Relaxed structures from a DFT study of Hf on Si's site at the 30° Shockley partial in Si (Fd-3m)

They can include metastable forms and reference structures, such as a clean host or a free molecule. Learned potentials proposed many of the starting structures, and made any amorphous part.

The defect in the dipole's cell (HfSi575), relaxed in r2SCAN:
576
Lattice="20.5541 -18.8822 0.9265 19.5229 18.8822 -0.7957 0 0 15.3992" pbc="T T T"
Si 11.991 9.036 -0.317
Si 25.381 6.669 -0.168
Si 25.361 9.016 -0.182
Si 14.23 9.818 -0.201
Si 27.577 9.794 -0.247
Si 14.257 12.187 -0.181
Si 16.541 3.533 -0.082
Si 23.188 3.53 -0.076
Si 16.494 5.89 -0.149
Si 23.167 5.882 -0.12
Si 18.72 6.669 -0.119
Si 18.704 9.025 -0.136
Si 20.928 9.806 -0.131
Si 20.939 12.162 -0.104
Si 23.16 12.945 -0.13
Si 16.501 12.957 -0.116
Si 23.196 15.301 -0.066
Si 20.989 2.739 -0.049
Si 16.561 15.316 -0.044
Si 18.805 16.107 -0.019
Si 12.377 -0.417 0.14
Si 18.907 -0.401 0.084
Si 14.547 0.387 0.069
Si 21.11 0.386 0.065
Si 12.42 -2.786 0.266
Si 25.758 -2.74 0.258
Si 28.09 -6.651 0.405
Si 10.289 -6.048 0.436
Si 10.283 -3.738 0.436
Si 30.322 -5.818 0.508
Si 30.321 -3.421 0.452
Si 8.053 -6.751 0.564
Si 5.88 -2.78 0.672
Si 32.586 -2.671 0.828
Si 5.955 -0.398 0.848
Si 3.792 0.407 0.939
Si 39.559 -0.407 1.063
Si 37.371 0.402 1.112
Si 4.072 2.762 1.159
Si 6.338 3.53 1.241
Si 32.815 -0.311 1.272
Si 33.275 3.612 1.326
Si 6.381 5.896 1.317
Si 31.087 2.972 1.374
Si 33.164 5.946 1.46
Si 8.628 6.652 1.518
Si 28.702 8.989 1.644
Si 10.875 9.85 1.58
Si 9.187 -0.633 1.717
Si 10.948 2.692 1.681
Si 13.133 5.882 1.681
Si 26.511 5.901 1.742
Si 28.743 6.634 1.656
Si 15.354 9.035 1.737
Si 24.312 2.744 1.836
Si 13.169 3.517 1.763
Si 26.497 3.555 1.76
Si 19.837 5.88 1.814
Si 15.363 6.672 1.76
Si 22.055 6.662 1.805
Si 22.036 9.015 1.79
Si 17.587 9.812 1.785
Si 24.254 9.793 1.754
Si 24.255 12.141 1.776
Si 17.606 12.171 1.812
Si 19.837 12.953 1.829
Si 24.47 0.392 1.945
Si 17.669 2.742 1.866
Si 19.884 3.525 1.873
Si 19.889 15.31 1.899
Si 22.116 16.105 1.882
Si 15.591 -0.405 2.042
Si 22.266 -0.401 1.981
Si 28.842 -0.328 1.979
Si 11.244 0.364 2.037
Si 17.795 0.389 2.006
Si 17.98 -16.112 2.084
Si 20.205 -15.318 2.072
Si 20.249 -12.96 2.144
Si 20.173 -3.537 2.114
Si 15.72 -2.76 2.128
Si 22.39 -2.754 2.121
Si 15.844 -12.152 2.187
Si 22.478 -12.176 2.164
Si 15.831 -9.807 2.222
Si 22.492 -9.816 2.194
Si 18.045 -9.025 2.187
Si 24.725 -9.034 2.243
Si 18.017 -6.674 2.177
Si 24.713 -6.671 2.224
Si 13.567 -5.919 2.241
Si 20.233 -5.89 2.169
Si 13.524 -3.564 2.192
Si 26.904 -3.509 2.226
Si 11.387 -9.089 2.347
Si 26.945 -5.877 2.303
Si 9.171 -2.893 2.327
Si 29.131 -2.671 2.316
Si 30.896 0.721 2.259
Si 29.202 -9.846 2.403
Si 11.374 -6.748 2.369
Si 31.449 -6.647 2.464
Si 6.946 -5.97 2.502
Si 6.963 -3.629 2.546
Si 33.696 -5.885 2.656
Si 33.739 -3.515 2.729
Si 7.259 0.361 2.696
Si 36.014 -2.767 2.813
Si 2.722 -0.408 2.857
Si 0.533 0.4 2.908
Si 36.295 -0.413 3.029
Si 34.131 0.398 3.119
Si 7.481 2.704 3.149
Si 34.212 2.768 3.28
Si 32.01 6.657 3.403
Si 9.749 3.433 3.536
Si 9.754 5.827 3.477
Si 29.841 5.75 3.537
Si 11.992 9.037 3.532
Hf 29.841 3.056 3.561
Si 11.987 6.654 3.578
Si 14.228 9.824 3.648
Si 27.591 9.78 3.583
Si 14.311 2.734 3.729
Si 16.489 5.885 3.701
Si 23.176 5.88 3.728
Si 18.716 6.666 3.73
Si 25.39 6.663 3.678
Si 18.704 9.024 3.712
Si 25.37 9.013 3.666
Si 20.929 9.806 3.717
Si 14.249 12.196 3.67
Si 20.945 12.163 3.742
Si 23.168 12.947 3.716
Si 16.494 12.959 3.739
Si 21.016 2.74 3.805
Si 27.325 2.756 3.786
Si 16.534 3.526 3.77
Si 23.223 3.527 3.784
Si 16.548 15.319 3.814
Si 23.217 15.305 3.778
Si 18.79 16.107 3.837
Si 18.948 -0.399 3.922
Si 25.491 -0.425 3.924
Si 14.434 0.383 3.949
Si 21.152 0.387 3.904
Si 27.642 0.409 3.86
Si 21.288 -16.115 3.99
Si 16.897 -15.311 4.038
Si 23.528 -15.321 4.017
Si 19.05 -2.754 4.029
Si 12.223 -0.436 4.046
Si 16.924 -12.955 4.102
Si 23.583 -12.961 4.092
Si 19.144 -12.174 4.079
Si 19.148 -9.818 4.11
Si 21.37 -9.037 4.116
Si 21.346 -6.682 4.103
Si 16.898 -5.901 4.103
Si 23.569 -5.905 4.133
Si 23.508 -3.553 4.07
Si 16.843 -3.547 4.052
Si 12.413 -2.783 4.121
Si 25.725 -2.763 4.115
Si 25.823 -12.185 4.159
Si 12.506 -9.883 4.232
Si 25.847 -9.817 4.182
Si 14.707 -9.051 4.158
Si 14.689 -6.699 4.152
Si 28.086 -9.034 4.3
Si 28.093 -6.652 4.254
Si 10.245 -5.93 4.289
Si 10.225 -3.568 4.298
Si 30.342 -3.44 4.294
Si 8.05 -6.751 4.405
Si 30.33 -5.831 4.353
Si 5.921 -2.799 4.512
Si 6.136 -0.436 4.635
Si 32.624 -2.721 4.656
Si 3.93 0.389 4.742
Si 30.928 0.664 4.812
Si 32.98 -0.386 5.007
Si 39.496 -0.407 4.951
Si 37.304 0.4 5.016
Si 4.091 2.754 4.998
Si 6.352 3.519 5.074
Si 33.186 3.63 5.241
Si 6.39 5.889 5.158
Si 33.144 5.961 5.312
Si 8.633 6.649 5.363
Si 28.729 6.635 5.449
Si 10.875 9.849 5.43
Si 10.922 2.678 5.544
Si 13.124 5.871 5.534
Si 28.695 8.989 5.488
Si 13.155 3.502 5.617
Si 26.498 5.904 5.607
Si 15.357 6.665 5.609
Si 15.352 9.03 5.583
Si 22.035 9.014 5.638
Si 17.587 9.807 5.633
Si 24.252 9.79 5.6
Si 24.25 12.138 5.628
Si 28.96 -0.337 5.709
Si 17.673 2.744 5.711
Si 31.073 2.825 5.741
Si 19.887 3.526 5.72
Si 26.423 3.564 5.741
Si 19.838 5.881 5.662
Si 22.055 6.661 5.652
Si 17.61 12.167 5.658
Si 19.841 12.951 5.674
Si 19.897 15.309 5.74
Si 22.126 16.105 5.721
Si 15.626 -0.406 5.847
Si 17.82 0.39 5.827
Si 24.424 0.389 5.847
Si 24.259 2.742 5.764
Si 17.97 -16.114 5.948
Si 20.196 -15.317 5.928
Si 22.232 -0.408 5.863
Si 20.244 -12.96 5.998
Si 15.835 -12.158 6.045
Si 22.473 -12.173 6.017
Si 22.491 -9.813 6.046
Si 18.04 -9.029 6.04
Si 18.011 -6.677 6.032
Si 20.227 -5.895 6.022
Si 13.53 -3.568 6.038
Si 20.166 -3.541 5.968
Si 15.725 -2.761 5.969
Si 22.38 -2.759 5.977
Si 11.088 0.344 5.985
Si 15.826 -9.811 6.075
Si 24.724 -9.032 6.095
Si 24.715 -6.668 6.073
Si 13.571 -5.923 6.08
Si 26.913 -3.506 6.071
Si 29.15 -2.676 6.14
Si 11.385 -9.099 6.158
Si 11.377 -6.758 6.164
Si 26.95 -5.875 6.151
Si 29.203 -9.848 6.251
Si 31.445 -6.648 6.318
Si 6.939 -5.974 6.349
Si 9.144 -2.883 6.302
Si 6.946 -3.634 6.422
Si 33.69 -5.888 6.517
Si 33.732 -3.518 6.6
Si 7.095 0.39 6.648
Si 35.997 -2.76 6.674
Si 2.783 -0.407 6.652
Si 0.591 0.398 6.715
Si 36.155 -0.395 6.926
Si 9.143 -0.63 6.958
Si 33.947 0.432 7.026
Si 7.454 2.721 7.017
Si 34.201 2.788 7.15
Si 9.747 5.832 7.33
Si 32.029 6.709 7.266
Si 9.734 3.442 7.391
Si 29.819 5.924 7.393
Si 11.983 6.654 7.429
Si 11.992 9.035 7.381
Si 27.574 9.794 7.416
Si 29.804 3.578 7.519
Si 25.375 6.672 7.532
Si 25.359 9.018 7.52
Si 14.231 9.817 7.496
Si 14.258 12.185 7.517
Si 14.325 2.735 7.575
Si 27.627 2.759 7.593
Si 16.542 3.534 7.617
Si 16.494 5.891 7.55
Si 23.162 5.882 7.583
Si 18.72 6.668 7.58
Si 18.704 9.025 7.563
Si 20.928 9.805 7.567
Si 20.939 12.162 7.594
Si 23.16 12.944 7.567
Si 16.501 12.956 7.583
Si 23.196 15.301 7.631
Si 25.617 -0.397 7.744
Si 27.827 0.419 7.656
Si 20.973 2.737 7.676
Si 23.165 3.531 7.669
Si 16.562 15.315 7.655
Si 18.806 16.106 7.68
Si 21.302 -16.116 7.832
Si 12.377 -0.418 7.838
Si 18.903 -0.403 7.786
Si 14.547 0.387 7.768
Si 21.105 0.384 7.77
Si 16.899 -15.315 7.902
Si 23.54 -15.324 7.857
Si 23.589 -12.964 7.935
Si 19.142 -12.172 7.932
Si 16.834 -3.543 7.905
Si 23.526 -3.536 7.917
Si 19.04 -2.755 7.882
Si 16.922 -12.959 7.958
Si 25.83 -12.192 8.003
Si 19.15 -9.816 7.961
Si 25.849 -9.822 8.03
Si 14.706 -9.04 8.01
Si 21.373 -9.032 7.967
Si 14.68 -6.69 8.005
Si 21.354 -6.675 7.952
Si 16.89 -5.896 7.955
Si 23.58 -5.893 7.982
Si 12.42 -2.787 7.963
Si 25.751 -2.745 7.96
Si 12.492 -9.828 8.087
Si 28.086 -9.037 8.149
Si 28.089 -6.655 8.105
Si 10.289 -6.05 8.126
Si 10.284 -3.74 8.131
Si 30.327 -3.433 8.148
Si 8.052 -6.751 8.244
Si 30.322 -5.827 8.204
Si 5.881 -2.781 8.367
Si 32.599 -2.706 8.525
Si 5.956 -0.399 8.545
Si 3.794 0.406 8.636
Si 39.558 -0.408 8.761
Si 37.369 0.4 8.811
Si 4.079 2.761 8.854
Si 6.343 3.529 8.938
Si 32.822 -0.364 8.967
Si 6.383 5.894 9.016
Si 33.12 3.611 9.108
Si 33.139 5.947 9.17
Si 8.63 6.651 9.217
Si 28.692 6.729 9.314
Si 28.682 9.061 9.332
Si 10.876 9.848 9.279
Si 9.187 -0.634 9.413
Si 10.947 2.691 9.379
Si 30.911 2.882 9.411
Si 13.133 5.883 9.381
Si 26.498 5.9 9.445
Si 15.354 9.037 9.437
Si 13.168 3.517 9.461
Si 26.525 3.547 9.517
Si 19.834 5.882 9.516
Si 15.362 6.673 9.46
Si 22.052 6.666 9.507
Si 22.034 9.018 9.491
Si 17.587 9.812 9.484
Si 24.251 9.798 9.453
Si 24.254 12.146 9.475
Si 17.606 12.171 9.511
Si 19.838 12.953 9.528
Si 17.657 2.743 9.572
Si 24.327 2.746 9.57
Si 19.867 3.527 9.586
Si 19.891 15.309 9.598
Si 22.118 16.103 9.581
Si 15.59 -0.403 9.743
Si 22.263 -0.401 9.685
Si 28.825 -0.373 9.655
Si 11.244 0.363 9.734
Si 17.794 0.39 9.708
Si 24.466 0.393 9.653
Si 17.994 -16.116 9.793
Si 20.214 -15.319 9.775
Si 20.251 -12.962 9.844
Si 20.173 -3.537 9.814
Si 15.721 -2.757 9.828
Si 22.39 -2.753 9.822
Si 15.829 -12.158 9.896
Si 22.479 -12.177 9.864
Si 15.824 -9.81 9.923
Si 22.491 -9.818 9.894
Si 18.04 -9.027 9.888
Si 24.723 -9.038 9.943
Si 18.015 -6.675 9.877
Si 24.709 -6.676 9.923
Si 13.569 -5.911 9.939
Si 20.232 -5.891 9.869
Si 13.524 -3.558 9.89
Si 26.899 -3.523 9.924
Si 11.386 -9.07 10.041
Si 26.94 -5.886 10.003
Si 9.171 -2.894 10.023
Si 29.123 -2.699 10.006
Si 30.89 0.611 9.962
Si 29.203 -9.848 10.102
Si 11.374 -6.733 10.066
Si 31.45 -6.65 10.163
Si 6.945 -5.97 10.191
Si 6.963 -3.63 10.24
Si 33.7 -5.897 10.359
Si 33.746 -3.533 10.432
Si 7.26 0.359 10.395
Si 36.016 -2.77 10.512
Si 2.725 -0.41 10.555
Si 0.537 0.398 10.604
Si 36.297 -0.416 10.729
Si 34.133 0.39 10.814
Si 7.482 2.702 10.848
Si 34.215 2.77 10.977
Si 32.032 6.718 11.113
Si 9.749 3.432 11.236
Si 29.784 3.736 11.25
Si 9.754 5.826 11.177
Si 29.788 6.039 11.244
Si 11.991 9.038 11.234
Si 11.986 6.654 11.279
Si 27.577 9.814 11.284
Si 14.304 2.735 11.43
Si 27.649 2.776 11.433
Si 16.487 5.887 11.402
Si 23.175 5.884 11.429
Si 18.714 6.669 11.431
Si 25.387 6.674 11.379
Si 18.702 9.026 11.412
Si 25.365 9.024 11.368
Si 14.228 9.824 11.351
Si 20.928 9.809 11.418
Si 14.25 12.195 11.376
Si 20.945 12.165 11.443
Si 23.169 12.949 11.417
Si 16.495 12.958 11.439
Si 21.012 2.742 11.511
Si 16.523 3.528 11.472
Si 23.22 3.53 11.491
Si 16.55 15.316 11.513
Si 23.218 15.305 11.478
Si 18.793 16.106 11.536
Si 18.95 -0.396 11.624
Si 25.522 -0.394 11.623
Si 14.432 0.385 11.65
Si 21.154 0.39 11.608
Si 27.695 0.409 11.554
Si 21.309 -16.118 11.682
Si 16.902 -15.311 11.729
Si 23.543 -15.322 11.714
Si 19.053 -2.75 11.729
Si 12.222 -0.433 11.746
Si 16.929 -12.956 11.8
Si 23.587 -12.962 11.79
Si 19.148 -12.171 11.777
Si 19.15 -9.814 11.809
Si 21.374 -9.032 11.816
Si 21.351 -6.675 11.803
Si 16.902 -5.893 11.803
Si 23.576 -5.895 11.833
Si 16.846 -3.541 11.752
Si 23.522 -3.539 11.769
Si 12.413 -2.779 11.821
Si 25.742 -2.742 11.811
Si 25.827 -12.185 11.858
Si 12.51 -9.834 11.937
Si 25.848 -9.817 11.882
Si 14.716 -9.031 11.858
Si 14.693 -6.682 11.852
Si 28.087 -9.035 11.999
Si 28.094 -6.654 11.953
Si 10.244 -5.922 11.99
Si 10.224 -3.562 11.998
Si 30.345 -3.444 11.991
Si 8.043 -6.726 12.106
Si 30.331 -5.832 12.051
Si 5.924 -2.804 12.212
Si 6.138 -0.439 12.335
Si 32.632 -2.725 12.353
Si 3.932 0.387 12.441
Si 30.939 0.605 12.412
Si 39.503 -0.409 12.649
Si 32.997 -0.396 12.714
Si 37.313 0.398 12.71
Si 4.095 2.752 12.699
Si 6.355 3.518 12.775
Si 33.15 3.619 12.918
Si 6.391 5.888 12.858
Si 30.947 2.863 13.019
Si 33.15 5.954 13.009
Si 8.634 6.65 13.063
Si 10.875 9.853 13.131
Si 10.919 2.678 13.246
Si 13.123 5.872 13.235
Si 28.694 6.735 13.203
Si 28.685 9.065 13.203
Si 13.151 3.502 13.319
Si 26.499 5.903 13.301
Si 15.356 6.666 13.311
Si 15.352 9.03 13.286
Si 22.034 9.017 13.338
Si 17.587 9.808 13.334
Si 24.251 9.795 13.303
Si 24.25 12.142 13.331
Si 28.991 -0.351 13.403
Si 17.666 2.745 13.409
Si 24.334 2.748 13.422
Si 19.877 3.528 13.416
Si 26.534 3.55 13.356
Si 19.838 5.883 13.361
Si 22.056 6.665 13.352
Si 17.61 12.167 13.359
Si 19.842 12.952 13.376
Si 19.898 15.309 13.441
Si 22.127 16.105 13.422
Si 15.626 -0.403 13.547
Si 17.82 0.392 13.527
Si 24.444 0.395 13.545
Si 18.006 -16.118 13.618
Si 20.222 -15.316 13.613
Si 22.246 -0.4 13.563
Si 20.252 -12.959 13.693
Si 15.837 -12.154 13.738
Si 22.478 -12.171 13.714
Si 22.494 -9.811 13.744
Si 18.043 -9.025 13.739
Si 18.015 -6.673 13.731
Si 20.231 -5.89 13.722
Si 13.531 -3.561 13.739
Si 20.173 -3.536 13.667
Si 15.727 -2.757 13.669
Si 22.389 -2.752 13.675
Si 11.087 0.344 13.687
Si 15.828 -9.806 13.773
Si 24.726 -9.03 13.794
Si 24.717 -6.667 13.772
Si 13.575 -5.913 13.782
Si 26.95 -5.874 13.848
Si 26.916 -3.506 13.768
Si 29.151 -2.682 13.838
Si 11.39 -9.074 13.87
Si 11.379 -6.738 13.869
Si 29.204 -9.848 13.951
Si 31.445 -6.644 14.021
Si 9.144 -2.882 14.005
Si 6.94 -5.973 14.062
Si 6.945 -3.634 14.128
Si 33.689 -5.88 14.223
Si 33.727 -3.507 14.306
Si 7.094 0.389 14.35
Si 35.999 -2.761 14.373
Si 2.784 -0.407 14.353
Si 0.592 0.398 14.416
Si 36.17 -0.4 14.625
Si 9.142 -0.63 14.661
Si 33.971 0.434 14.718
Si 7.452 2.72 14.72
Si 34.265 2.782 14.773
Si 29.843 3.562 14.957
Si 9.746 5.832 15.031
Si 32.039 6.706 14.96
Si 9.732 3.442 15.093
Si 29.831 5.913 15.071
Si 11.982 6.654 15.13
Si 27.86 0.427 15.349
Si 14.324 2.735 15.276
Si 27.669 2.765 15.266
Si 25.642 -0.391 15.443
Si 21.302 -16.116 15.531
Si 16.94 -15.311 15.552
Si 23.541 -15.324 15.557
Si 16.932 -12.955 15.645
Si 23.589 -12.964 15.635
Si 19.15 -12.169 15.626
Si 16.836 -3.541 15.604
Si 23.532 -3.532 15.617
Si 19.043 -2.753 15.58
Si 25.83 -12.191 15.703
Si 19.154 -9.812 15.658
Si 25.85 -9.82 15.729
Si 14.71 -9.038 15.709
Si 21.377 -9.028 15.666
Si 14.682 -6.689 15.705
Si 21.358 -6.672 15.652
Si 16.891 -5.895 15.655
Si 23.584 -5.889 15.681
Si 12.497 -9.83 15.789
Si 28.087 -9.034 15.848
